First-principles data

formula; symmetry; system; functional; remark; result
NaBeSb; P63/mmc; Si substituting for Sb, 1 in 8; r2SCAN; doubtful; "net spin magnetisation per cell 0.274 μ_B; maximum local spin moment 0.059 μ_B"
rock-salt VN; Fm-3m; -; PBEsol; -; N(E) within ~0.4 eV of EF 0.849 states/eV per atom
monoclinic Co3PtPd2 (100) surface; C2/m; 16.4 Å film; HSE06; -; magnetic moment 1.2 μ_B/atom
tetragonal GeSi5N8; I-4; neutral point defect v_{N} (next to 3 Si), 28-atom cell; TM; doubtful: the cell isn't fully relaxed; "net spin magnetisation per cell 1 μ_B; maximum local spin moment 0.194 μ_B"
Ti2MoAl3; -; (100) film, about 8 Å thick (on the ordered crystal's own axes), with Ga for the outermost Al; HSE06; -; N(E) within ~0.2 eV of EF 0.334 states/eV per atom
trigonal Nb4Mo5; P-3m1; point defect W_{Nb} (next to 8 Mo and 6 Nb), 1 in 16; r2SCAN; -; substitutional energy 0.2 eV
orthorhombic WMoGe2Si2; Amm2; -; BLYP; -; N(E) within ~0.4 eV of EF 0.190 states/eV per atom
monoclinic Tl2Cu2HfS4; C2/m; -; LDA; doubtful; mh* (harmonic average over directions) 0.745 m_0
tetragonal Ti2AlSn; P4/mmm; point defect Mo_{Ti}, 1 in 16; r2SCAN+D3(BJ); -; N(E) within ~0.4 eV of EF 0.643 states/eV per atom
RbK4F5; C2/m; (100) surface, 11.0 Å film; HISS; doubtful: it includes the strain energy of another functional's geometry; γ_surf 0.6 J m⁻²
TlI3; Pnma; (010) surface, 15.5 Å film; HSE06; -; calculated Eg^dir 2.494 eV
hexagonal CoPdNi2 (11-20) surface; P-6m2; 7.7 Å film; vdW-DF-C09; -; WF 4.4 eV
tetragonal Ba2VO4; I4/mmm; -; HSE06; -; magnetic moment 0.1 μ_B/atom
MnAsSe4; P-1; -; r2SCAN+rVV10; -; V/N 22 A^3/atom
hexagonal CsAlF4; P-62m; point defect Zn_{Al}, 1 in 6; HSE06; -; "calculated widest gap in the density of states around EF 7.433 eV; calculated electronic gap between occupied and empty levels 1.594 eV; net spin magnetisation per cell 1 μ_B; maximum local spin moment 0.292 μ_B"
orthorhombic BaSrMgAs2 (100) surface; Cmc21; 4.5 Å film; HSE06; -; γ_surf 0.7 J m⁻²
Cu2PSe4; I-42m; (101) surface, 4.8 Å film; HISS; -; WF 6.2 eV
θ-TaN; -; point defect K_{Ta}, 1 in 18; optB88-vdW; doubtful: it includes the strain energy of another functional's geometry; substitutional energy 6.8 eV
KBiTe2; R-3m; (11-20) surface, 9.0 Å film; r2SCAN; -; electron affinity χ 3.1 eV
hexagonal FeCo9; P-6m2; point defect Ni_{Co} (site 5 of 5), 11.1% Ni; PBEsol; -; "N(E) within ~0.4 eV of EF 1.065 states/eV per atom; spin polarization P close to the Fermi level -36.67 %; net spin magnetisation per cell 15.37 μ_B; maximum local spin moment 2.270 μ_B"
monoclinic Mg2Ge2SbAs3; C2; -; PET-OMat-S+D3(BJ) (machine-learned potential); -; V/N 26 A^3/atom
Zr2IrP; P21/m; (001) surface, 21.2 Å film; LDA; -; WF 2.2 eV
La3Fe5O12 garnet; -; -; r2SCAN; -; "calculated widest gap in the density of states around EF 0.967 eV; calculated electronic gap between occupied and empty levels 0.967 eV"
monoclinic Ni5Pt3Pd6Al2; C2; -; HSEsol; -; calculated VBM–CBM gap 0.0 eV
tetragonal Mg4PtCu (100) surface; I422; 9.6 Å film; HSE06; -; N(E) within ~0.2 eV of EF 0.348 states/eV per atom
Be3N2; -; (10-10)-oriented film, about 7 Å thick; r2SCAN; -; electron affinity χ 1.9 eV
cubic MgScIrNi (110) surface; F-43m; 8.8 Å film; PBEsol; -; γ_surf 1.7 J m⁻²
tetragonal Ag12GaSn3; P4/mmm; neutral point defect v_{Ag} (site 5 of 5), 32-atom cell, from the pure elements; PBEsol; doubtful; ΔEf 0.6 eV
cubic HfRhNiSn (110) surface; F-43m; 4.5 Å film; HSE06; doubtful: it includes the strain energy of another functional's geometry; γ_surf 1.5 J m⁻²
cubic Nb3Au; Pm-3n; point defect La_{Nb}, 8.33% La; r2SCAN; -; N(E) within ~0.4 eV of EF 0.961 states/eV per atom
tetragonal Sn2HgBi2 (100) surface; P4/mbm; 4.3 Å film; PBEsol; -; "average nearest-neighbor distance 3.123 Å; slab thickness between the outermost nuclei 2.647 Å; closest atom–atom distance 3.067 Å"
cubic Mn2CoSn (110) surface; F-43m; 4.2 Å film; PBEsol; doubtful: the cells may be in different spin or electronic states, so their differences needn't come from the stated change; "N(E) within ~0.2 eV of EF 0.894 states/eV per atom; spin polarization P close to the Fermi level -28.59 %; maximum local spin moment 3.660 μ_B"